Calculated properties

With PBEsol on r2SCAN geometries, we obtain for N on O's site (1.5 Å outside the electrode's outer plane; nearest its centre are N at 0.0 Å, Si at 1.7 Å and Mo at 2.1 Å) in a stack of amorphous SiO2 between Mo(110) electrodes with 1.8 more O per nm² (remark: atoms' shifts narrowly missed their lab check; one small model of the interface; the stack has a lower, rebuilt form) an initial-state Si 2p binding-energy shift caused by the defect (one atom 1.7 Å from the defect's centre) of -0.04 eV, an initial-state Mo 3d binding-energy shift caused by the defect (one atom 2.1 Å from the defect's centre, the 3rd highest in value of 3 sorts there) of -0.21 eV, an initial-state Mo 3d binding-energy shift caused by the defect (one atom 2.1 Å from the defect's centre, the 2nd highest in value of 3 sorts there) of 0.04 eV, an initial-state Mo 3d binding-energy shift caused by the defect (one atom 2.1 Å from the defect's centre, the highest in value of 3 sorts there) of 0.33 eV, an initial-state O 1s binding-energy shift caused by the defect (one atom 2.8 Å from the defect's centre, the lower in value of 2 sorts there) of -0.17 eV and an initial-state O 1s binding-energy shift caused by the defect (one atom 2.8 Å from the defect's centre, the higher in value of 2 sorts there) of -0.03 eV.
Calculations on a regular Si-Si bond with added N (charge 0; spin moment 1 μB; 1.2 Å into the Si from the interface; nearest its centre are N at 0.1 Å, Si at 1.6 Å and Si at 1.6 Å) in a stack of nitrided SiO2 layer on (001)-oriented Si with PBEsol on HSE06 geometries (remark: atoms' shifts narrowly missed their lab check; one small model of the interface) yield an initial-state Si 2p binding-energy shift caused by the defect (mean over 2 atoms 1.6 Å from the defect's centre) of -0.48 eV, an initial-state N 1s binding-energy shift caused by the defect (one atom 2.8 Å from the defect's centre) of -0.32 eV, an initial-state O 1s binding-energy shift caused by the defect (one atom 2.8 Å from the defect's centre) of -0.18 eV, an initial-state O 1s binding-energy shift caused by the defect (one atom 2.9 Å from the defect's centre) of -0.16 eV, an initial-state Si 2p binding-energy shift caused by the defect (mean over 2 atoms 3.0 Å from the defect's centre) of -0.04 eV and an initial-state Si 2p binding-energy shift caused by the defect (mean over 2 atoms 3.1 Å from the defect's centre) of -0.06 eV.
Calculations on a Si vacancy (charge +1; spin moment 1 μB; 1.4 Å into the 4H-SiC from the interface at the C face (000-1) of 4H-SiC; nearest its centre are C at 0.5 Å, C at 1.6 Å and C at 1.7 Å) in a stack of SiO2 on 4H-SiC(0001) and (000-1) with PBEsol on HSE06 geometries (remark: atoms' shifts narrowly missed their lab check; one small model of the interface; atoms move off their sites) yield an initial-state Si 2p binding-energy shift caused by the defect (one atom 3.1 Å from the defect's centre, the higher in value of 2 sorts there) of 0.35 eV and an initial-state Si 2p binding-energy shift caused by the defect (mean over 2 atoms 3.2 Å from the defect's centre) of 1.51 eV.
With PBEsol on HSE06 geometries, we obtain for a Si dangling bond (backed by two Si and one O) (charge +1; 1.0 Å into the Si from the Si/SiO2 interface at the channel's upper face; nearest its centre are Si at 0.0 Å, O at 1.6 Å and Si at 2.3 Å) in a stack of HfO2 on SiO2/Si(001) (remark: atoms' shifts narrowly missed their lab check; one small model of the interface) an initial-state Si 2p binding-energy shift caused by the defect (one atom 0.0 Å from the defect's centre) of 1.49 eV, an initial-state O 1s binding-energy shift caused by the defect (one atom 1.6 Å from the defect's centre) of 0.85 eV, an initial-state Si 2p binding-energy shift caused by the defect (mean over 2 atoms 2.3 Å from the defect's centre) of 0.71 eV, an initial-state Si 2p binding-energy shift caused by the defect (one atom 3.1 Å from the defect's centre) of 0.38 eV, an initial-state Si 2p binding-energy shift caused by the defect (one atom 3.2 Å from the defect's centre) of 0.50 eV and an initial-state O 1s binding-energy shift caused by the defect (one atom 3.3 Å from the defect's centre) of 0.28 eV.